{"compound": "cyclo[C(O)CH2CHCHCHCHCHCH]* + * → cyclo[C(O)CHCHCHCHCHCHCH]* + H* over Cu(111)", "method": "RPBE//rev-vdW-DF2", "remark": "not checked against measurements", "reaction energy (each species adsorbed separately) [eV]": 0.28}
{"compound": "bond scission of adsorbed CHCHCHCHCCHC that gives CHCCHCHCCHC* and H* on ruthenium (10-11)", "method": "RPBE//rev-vdW-DF2", "remark": "not checked against measurements", "reaction energy (each species adsorbed separately) [eV]": -0.37}
{"compound": "bare TiN(100)", "system": "reaction WCl5 → WCl4* + Cl* at a full inhibitor layer of aniline (bound by aniline → C6H6N* + ½ H2; 4.5 per nm²), 1.78 nm² cell", "method": "optB88-vdW//r2SCAN+rVV10", "remark": "not checked against measurements", "reaction energy (from the separated reactants to the adsorbed products) [eV]": -0.38}
{"compound": "surface dissociation step CCHCHCHCC* + * → CCCHCHCC* + H* on Al/Ni-terminated NiAl(110)", "method": "RPBE//rev-vdW-DF2", "remark": "not checked against measurements", "reaction energy (each species adsorbed separately) [eV]": 0.47}